First-principles data

crystal & space group & case & theory & remark & result \\
\hline
HfO2 & Pca21 & interstitial Ar & r²SCAN with HSE06 band edges & - & number of unpaired electrons in the +4 charge state 0.00; number of unpaired electrons in the +3 charge state 1; number of unpaired electrons in the +2 charge state 0.00; number of unpaired electrons in the 0 charge state 0.00; number of unpaired electrons in the -1 charge state 1; number of unpaired electrons in the -2 charge state 0.00 \\
cristobalite-type BAsO4 & I-4 & Mo on As's site & r²SCAN with HSE06 band edges & - & number of unpaired electrons in the +1 charge state 0.00; number of unpaired electrons in the 0 charge state 1; number of unpaired electrons in the -1 charge state 0.00; number of unpaired electrons in the -2 charge state 1 \\
lithium gold fluoride LiAuF$_{4}$ & C2/c & F self-interstitial & r²SCAN with HSE06 band edges & - & number of unpaired electrons in the +1 charge state 0.00; number of unpaired electrons in the 0 charge state 1; number of unpaired electrons in the -1 charge state 0.00 \\
calcium vanadium nitride Ca$_{3}$VN$_{3}$ & Cmcm & C substitutional on N, site 8g at 0.19 0.62 0.25 & r²SCAN with HSE06 band edges & - & number of unpaired electrons in the 0 charge state 1; number of unpaired electrons in the -1 charge state 0.00 \\
CaCN$_{2}$ & R-3m & S substitutional on N & r²SCAN with HSE06 band edges & - & number of unpaired electrons in the +1 charge state 0.00; number of unpaired electrons in the 0 charge state 1; number of unpaired electrons in the -1 charge state 0.00 \\
calcium copper nitride CaCuN & P4$_{2}$/mmc & Si substitutional on N & r²SCAN with HSE06 band edges & further charges may be stable & number of unpaired electrons in the 0 charge state 1; number of unpaired electrons in the -1 charge state 0.00 \\
Ca$_{3}$SeS$_{2}$ & P-3m1 & Se monovacancy & r²SCAN with HSE06 band edges & further charges may be stable & number of unpaired electrons in the +2 charge state 0.00; number of unpaired electrons in the +1 charge state 1; number of unpaired electrons in the 0 charge state 0.00 \\
indium aluminum antimonide InAl$_{2}$Sb$_{3}$ & Cc & Al self-interstitial & r²SCAN+rVV10 with HSE06 band edges & further charges may be stable & number of unpaired electrons in the +2 charge state 1; number of unpaired electrons in the +1 charge state 0.00 \\